Calculated properties

MgO, (N_O–V_O) defect complex, charge 0, spin 1/2, about C2v symmetry, nucleus: O with 6 Mg at 2.09 to 2.13 Å, 2.09 Å from the atom with the most spin, mean of 4 alike by hybrid DFT (HSE06) -> ¹⁷O A-tensor eigenvalue of smallest magnitude -13.2 MHz, ¹⁷O principal hyperfine coupling constant (middle by magnitude) -13.2 MHz, ¹⁷O principal hyperfine coupling constant (largest in magnitude) -22.3 MHz, A_iso^core(¹⁷O) 2.14 MHz
beta-Ga2O3 (space group C2/m), S on O's site next to Zn on Ga's site, charge 0, spin 1/2, on the Ga site with 4 O at a mean 1.84 Å and the O site with 3 Ga at a mean 1.91 Å, about Cs symmetry, nucleus: O with 4 Ga at 1.88 to 2.10 Å, 2.96 Å from the atom with the most spin, mean of 2 alike by hybrid DFT (HSE06) (remark: this charge is never the stable one) -> ¹⁷O A-tensor eigenvalue of smallest magnitude 0.12 MHz, ¹⁷O principal hyperfine coupling constant (middle by magnitude) -0.26 MHz, ¹⁷O principal hyperfine coupling constant (largest in magnitude) -10.5 MHz, A_iso^core(¹⁷O) 2.54 MHz
α-quartz SiO2 (space group P3_221, no. 154), (Sn_Si–Zr_Si) defect complex, charge +1, spin 1/2, about C1 symmetry, nucleus: O with 1 Sn at 2.01 Å and 1 Zr at 2.33 Å, with the most spin by hybrid DFT (HSE06) -> ¹⁷O A-tensor eigenvalue of smallest magnitude 89.2 MHz, ¹⁷O principal hyperfine coupling constant (middle by magnitude) 95.3 MHz, ¹⁷O principal hyperfine coupling constant (largest in magnitude) -312 MHz, A_iso^core(¹⁷O) 117 MHz
bixbyite In2O3 (space group Ia-3), N on O's site next to Ti on In's site, charge +1, spin 1/2, on the In site with 6 O at a mean 2.19 Å, about C1 symmetry, nucleus: O with 3 In at 2.12 to 2.25 Å and 1 Ti at 2.14 Å, 2.58 Å from the atom with the most spin by hybrid DFT (HSE06) (remark: this charge is never the stable one) -> ¹⁷O A-tensor eigenvalue of smallest magnitude -16.6 MHz, ¹⁷O principal hyperfine coupling constant (middle by magnitude) -16.7 MHz, ¹⁷O principal hyperfine coupling constant (largest in magnitude) -64.5 MHz, A_iso^core(¹⁷O) 13.6 MHz
α-Al2O3 (space group R-3c), Zn on Al's site next to interstitial H, charge +2, spin 1, about C1 symmetry, nucleus: O with 3 Al at 1.88 to 2.00 Å, 2.72 Å from the atom with the most spin by hybrid DFT (HSE06) -> ¹⁷O A-tensor eigenvalue of smallest magnitude 32.9 MHz, ¹⁷O principal hyperfine coupling constant (middle by magnitude) 33.5 MHz, ¹⁷O principal hyperfine coupling constant (largest in magnitude) -144 MHz, A_iso^core(¹⁷O) 49.9 MHz
monoclinic ZrO2 (space group P2_1/c, no. 14), (F_O–Sc_Zr) defect complex, charge +1, spin 1/2, on the O site with 3 Zr at a mean 2.09 Å, about C1 symmetry, nucleus: O with 3 Zr at 2.05 to 2.17 Å, 2.74 Å from the atom with the most spin by hybrid DFT (HSE06) -> ¹⁷O A-tensor eigenvalue of smallest magnitude 0.86 MHz, ¹⁷O principal hyperfine coupling constant (middle by magnitude) 1.05 MHz, ¹⁷O principal hyperfine coupling constant (largest in magnitude) -20.0 MHz, A_iso^core(¹⁷O) 5.83 MHz
HfZrO4 (space group Pc, no. 7), (Sc_Hf–H_i) defect complex, polar orthorhombic phase, Hf and Zr in alternate (001) planes, charge -1, spin 1/2, about C1 symmetry, nucleus: O with 2 Hf at 2.11 to 2.27 Å and 2 Zr at 2.14 to 2.23 Å, 2.23 Å from the atom with the most spin by hybrid DFT (HSE06) (remark: this charge is never the stable one) -> ¹⁷O A-tensor eigenvalue of smallest magnitude -5.40 MHz, ¹⁷O principal hyperfine coupling constant (middle by magnitude) -6.08 MHz, ¹⁷O principal hyperfine coupling constant (largest in magnitude) -23.4 MHz, A_iso^core(¹⁷O) 3.79 MHz
alpha-quartz GeO2 (space group P3121), F on O's site next to F on O's site, charge -1, spin 1/2, about C1 symmetry, nucleus: O with 2 Ge at 1.72 to 1.82 Å, 4.06 Å from the atom with the most spin by hybrid DFT (HSE06) (remark: this charge is never the stable one) -> ¹⁷O A-tensor eigenvalue of smallest magnitude -36.3 MHz, ¹⁷O principal hyperfine coupling constant (middle by magnitude) -37.1 MHz, ¹⁷O principal hyperfine coupling constant (largest in magnitude) -72.8 MHz, A_iso^core(¹⁷O) 9.32 MHz
zircon-type ZrSiO4, (F_O–H_i) defect complex, charge -1, spin 1/2, about C1 symmetry, nucleus: O with 1 Si at 1.61 Å and 2 Zr at 2.19 Å, 2.19 Å from the atom with the most spin, the higher in isotropic coupling's size of 2 such by hybrid DFT (HSE06) -> ¹⁷O A-tensor eigenvalue of smallest magnitude 1.83 MHz, ¹⁷O principal hyperfine coupling constant (middle by magnitude) 6.10 MHz, ¹⁷O principal hyperfine coupling constant (largest in magnitude) 6.70 MHz, A_iso^core(¹⁷O) 0.43 MHz
m-HfO2, Os_Hf, charge +1, spin 3/2, about C1 symmetry, nucleus: O with 1 Os at 1.94 Å and 2 Hf at 2.11 Å, 1.94 Å from the atom with the most spin by hybrid DFT (HSE06) -> ¹⁷O A-tensor eigenvalue of smallest magnitude -2.42 MHz, ¹⁷O principal hyperfine coupling constant (middle by magnitude) 3.79 MHz, ¹⁷O principal hyperfine coupling constant (largest in magnitude) -11.8 MHz, A_iso^core(¹⁷O) 3.94 MHz
HfSiO4 (space group I4_1/amd, no. 141), Co_Hf, charge -2, spin 3/2, about Cs symmetry, nucleus: O with 1 Si at 1.60 Å and 1 Hf at 2.03 Å, 2.33 Å from the atom with the most spin, mean of 2 alike by hybrid DFT (HSE06) -> ¹⁷O A-tensor eigenvalue of smallest magnitude -3.91 MHz, ¹⁷O principal hyperfine coupling constant (middle by magnitude) -4.20 MHz, ¹⁷O principal hyperfine coupling constant (largest in magnitude) -9.57 MHz, A_iso^core(¹⁷O) 0.91 MHz
cubic Y2O3 (space group Ia-3), interstitial O next to interstitial O, charge +1, spin 1/2, about C1 symmetry, nucleus: O with 4 Y at 2.21 to 2.33 Å, 2.88 Å from the atom with the most spin by hybrid DFT (HSE06) -> ¹⁷O A-tensor eigenvalue of smallest magnitude -0.01 MHz, ¹⁷O principal hyperfine coupling constant (middle by magnitude) -0.03 MHz, ¹⁷O principal hyperfine coupling constant (largest in magnitude) -10.5 MHz, A_iso^core(¹⁷O) 2.79 MHz